First-principles data

compound  space group  system  functional  result
ordered HfIrCoGa0.5Al0.5  P-4m2  -  TM  mean density of states in a window of roughly ±0.2 eV centred on E_F 0.270 states/eV per atom; spin polarization ratio near the Fermi energy 99.41 %; maximum spin magnetic moment on a single atom 1.070 Bohr magnetons
MgMnF6  Fm-3m  up-up-down-down antiferromagnetic order  DFT-PBEsol  mean NN distance 1.823 Å